Bi₆ZnO₈(SO₄)₂ (space group C2) by HSE06 → calculated smallest valence-to-conduction band separation at the same k-point 4.32 eV, calculated SOC-corrected band gap 3.87 eV, calculated min. direct gap (incl. SOC) 3.89 eV
CsFeZrSe₃ (space group P2₁/m) by HSE06 → calculated smallest valence-to-conduction band separation at the same k-point 0.96 eV
CaPtNpO₆ (space group P-31c) by r2SCAN → calculated smallest valence-to-conduction band separation at the same k-point 1.88 eV, calculated SOC-corrected band gap 1.67 eV
SrAgScTe₃ (space group Cmcm) by HSE06 → calculated smallest valence-to-conduction band separation at the same k-point 1.33 eV, calculated SOC-corrected band gap 0.84 eV, calculated min. direct gap (incl. SOC) 1.09 eV
InMoF₆ (space group Fm-3m) by r2SCAN+U → calculated smallest valence-to-conduction band separation at the same k-point 3.17 eV
Na2CaPbF6 (space group R3) by r2SCAN → calculated smallest valence-to-conduction band separation at the same k-point 5.26 eV, calculated SOC-corrected band gap 4.87 eV
NaH₂Cl₃ (space group P2₁/m) by HSE06 → calculated smallest valence-to-conduction band separation at the same k-point 6.65 eV, calculated SOC-corrected band gap 6.64 eV
CoBr₂·2H₂O (space group C2/m) by HSE06 → calculated smallest valence-to-conduction band separation at the same k-point 4.04 eV